When the second transition state in the aqueous oxidation of the Si-H bond of Si(SiH3)2F-H (a cluster model of silicon) by H2O2 with NH3 (3 further explicit waters, etchant at 1 mol/L, its parts already together, multistep oxidation; at this point: H-O forms, Si-H breaks and O-O breaks) is calculated with ωB97M-V/SMD//B3LYP-D4 (remark: probably too high, as this functional overestimates saddles with a long O-O bond), the WBI of the Si–H bond to the leaving group is 0.53, the IAO partial charge of the central Si is 0.91 e and the intrinsic atomic orbital (IAO) charge of the departing hydrogen is -0.16 e.